DFT results

Within the study of a defect in DD-RSH-CAM (with r2SCAN's lattice and size correction), Ni on Al's site in Y4Al4O11 (P1) is found to have a DD-RSH-CAM donor transition level below the conduction band minimum of 2.92 eV, an acceptor charge transition level (CTL) of the defect above EV in DD-RSH-CAM of 0.88 eV and a distance of the deepest charge transition level from the closer band edge, calculated with DD-RSH-CAM of 0.99 eV. Within r2SCAN, monoclinic Hg2SrO2Cl2 (P21/c) is found to have a density ρ of 6.80 g/cm3, a decomposition energy ΔEd (compound minus competing phases) of -39 meV atom⁻¹ and a cohesive energy of the solid of 3.06 eV per atom. Within RPBE, a (001) slab of monoclinic TaTeS (P21/m) is found to have a hydrogen adsorption energy calculated with the RPBE functional of 0.61 eV, a *OH adsorption energy ΔE from RPBE of 1.08 eV and a difference in adsorption energy (H minus OH) calculated with the RPBE functional of -0.47 eV. Within HSEsol, Pb7ZnSn8Te16 (Cm) is found to have a computed electronic band gap of 0.25 eV. La2BiO5 (P21/c) was studied in r2SCAN, where its mean atomic volume equals 16.1 Å³/atom. Within an optimally tuned hybrid (PBE-based), rhombohedral MoIn6O12 (R-3) is found to have an optimally tuned short-range exact-exchange fraction of 18.0 % and a spread of the WF selected for tuning of 1.25 Å². Within r2SCAN, orthorhombic Nb15IrN16 (Fmm2) (NM calculation) is found to have a formation enthalpy of -1.14 eV per atom. tetragonal MgNa2GeTe4 (I-42m) was studied in HSE06, where its computed electronic band gap equals 0.95 eV.